Computed values

## Cu (copper) (No. 225), cleavage through a sheet of Li on Cu sites in the (100) plane, 1 Li per 4 primitive in-plane unit cells (planar density 3.92 × 10¹⁴ cm⁻²), electrically neutral cell, fracture plane between layers initially 1.79 Å apart
RPBE on rescaled r²SCAN geometries results
remark: not checked against measurements
change in the rigid work of separation per Li atom (from the pure crystal's): -0.32 eV
peak traction (in rigid separation, estimated at r2SCAN's peak opening): 16.3 GPa
relative change in the peak traction (from the pure crystal's, estimated at r2SCAN's peak opening): -10.7 %